DFT results

According to DFT (r2SCAN), Ga4PdIrSr2 [Amm2, #38] has a calculated band-gap energy (incl. SOC) of 0.00 eV. According to hybrid DFT (HSE06), PuK3Rb3Br8 [R-3m, #166] has a calculated smallest direct band-gap energy Eg,dir of 1.31 eV. At the DFT (r2SCAN) level, Pd8Sn2P [C2/m] shows a density of states at the Fermi level with spin-orbit coupling of 0.33 per eV per atom. According to r²SCAN+rVV10, caesium hexachloroplumbate(IV) (Cs2PbCl6) [Fm-3m, #225] has a density-of-states mass of conduction electrons of 0.48 m_e, a NC (300 K) of 8.2e+18 cm⁻³, a hole effective mass mp* of 2.5 m_e, a density of states effective mass of holes of 8.7 m_e, an effective valence band density of states (300 K) of 6.5e+20 cm⁻³ and a splitting of the top two valence bands of 0.00 eV. At the r²SCAN+rVV10 level, Np2MgRb2S6 [C2/m, #12] shows an electron effective mass along b of 3.4 m_e and an a-axis electron effective mass of 9.7 m_e. At the DFT (r2SCAN) level, AuCu2La6 [Immm, #71] shows a n(Au 5d) per atom summed over filled states of 9.5 and an EF-referenced center of mass of the occupied Au 5d partial DOS of -4.86 eV. At the DFT (r2SCAN) level, AuV6Sb [Pm-3, #200] shows a mean atomic volume of 15.2 Å3/atom. At the DFT (r2SCAN) level, Pt2IrMo [Pmm2, #25] shows a product of resistivity and electron mean free path along the least favourable axis of 12.3 ×10⁻¹⁶ Ω m². At the DFT (r2SCAN) level, In9Co2Sr [P6/mmm, #191] shows a mean Bader atomic volume of strontium of 23.7 Å³, a mean Bader atomic volume of cobalt of 15.2 Å³ and a mean Bader atomic volume of indium of 24.8 Å³. According to hybrid DFT (HSE06), PuAgNaSe3 [Cmcm, #63] has a calculated band-gap energy of 0.87 eV. According to DFT (r2SCAN), Sr2N2F [C2/c] has an electric field gradient Vzz at Sr of -5.28 ×10²¹ V/m², a Sr-site field-gradient asymmetry parameter of 0.85, an abs(CQ) for Sr of 38.9 MHz, a highest pure quadrupole resonance frequency of strontium of 6.09 MHz, an electric field gradient Vzz at N of -4.62 ×10²¹ V/m² and a N-site field-gradient asymmetry parameter of 0.40. According to r²SCAN+rVV10, InPbNaCl6 [P-31c, #163] has a calculated band-gap energy of 3.45 eV. According to DFT (r2SCAN), CaLa4Si3O13 [P63] has an electric field gradient Vzz at Ca of -3.59 ×10²¹ V/m², a Ca-site field-gradient asymmetry parameter of 0.00, an abs(CQ) for Ca of 3.54 MHz, a highest pure quadrupole resonance frequency of calcium of 0.759 MHz, an electric field gradient Vzz at Si of 1.20 ×10²¹ V/m² and a Si-site field-gradient asymmetry parameter of 0.96. At the hybrid DFT (HSE06) level, VK3Cl6 [P2_1/c, #14] shows a calculated band-gap energy of 3.09 eV. According to DFT (r2SCAN), Ga5Ru4Ni [P4/mmm, #123] has a 3d-projected local density of states at the Fermi level per eV per nickel atom of 0.37, a 4d-projected local density of states at the Fermi level per eV per ruthenium atom of 1.46, a 4s-projected local density of states at the Fermi level per eV per gallium atom of 0.012 and a 4p-projected local density of states at the Fermi level per eV per gallium atom of 0.13. At the DFT (r2SCAN) level, Y2PdSi3 [P6/mmm] shows a bulk modulus B of 110 GPa. At the DFT (r2SCAN) level, La4IrIn2 [C2/m] shows a modulus of rigidity of 14.8 GPa, a Young's modulus of 40.1 GPa, a Poisson's ratio σ of 0.35, a theoretical density of 7.30 g/cc, a B of 43.3 GPa and a Ranganathan–Ostoja-Starzewski anisotropy index of 1.1. According to r²SCAN+rVV10, AuNa2KS2 [Pnnm, #58] has a shortest Au–S bond length of 2.31 Å, a shortest Na–S bond length of 2.81 Å and a shortest K–S bond length of 3.25 Å. According to DFT (r2SCAN), La8ZnIn2 [C2/m] has an optical dielectric constant (real part, 633 nm) of -8.8 and an ε″(633 nm) of 25. According to r²SCAN+rVV10, SnZrSe2S2 [Pmn2_1, #31] has an electric field gradient Vzz at Zr of 6.59 ×10²¹ V/m², a Zr-site field-gradient asymmetry parameter of 0.07, an abs(CQ) for Zr of 28.1 MHz, a highest pure quadrupole resonance frequency of zirconium of 8.41 MHz, an electric field gradient Vzz at Sn of 8.65 ×10²¹ V/m² and a Sn-site field-gradient asymmetry parameter of 0.10. At the r²SCAN+rVV10 level, C6H12N4OS [P-1] shows an electron effective mass of 6.10 m_e. At the r²SCAN+U level, VPuSr2O6 [P2_1/c, #14] shows a μ_0M_s of 0.43 T. According to DFT (r2SCAN), RuIrZnGa [F-43m] has a calculated band-gap energy of 0.00 eV. At the r²SCAN+rVV10 level, BiIn3Ba [I4mm, #107] shows a shortest In–In distance of 2.93 Å, a shortest In–Bi bond length of 3.07 Å and a shortest Ba–Bi bond length of 3.70 Å.